DFT results

When Sc₄In₃N₇ [R3m, No. 160] (-1.5% [0001] uniaxial strain) is calculated with DFT (r2SCAN), the calculated bandgap is 1.3 eV. We ran hybrid DFT (HSE06) on RbK₂LaBr₆ [R3, No. 146] (-0.5% (0001) biaxial strain) and found that its calculated bandgap is 5.8 eV.